Calculated properties

Crystal & System & Method & Remark & Formation energy of a hydroxyl with two nearby trapped electrons at the most stable site in charge state -1 [eV] \\
\hline
interstitial H in a-InGaZnO4 at a reduced density of 4.75 g/cm³ & 168-atom supercell, sample 7, EF at the CBM, referenced to ½H2 & DFT (r2SCAN) & a learned potential made the glass; not checked against measurements; includes a lasting rearrangement of the glass & -0.78 \\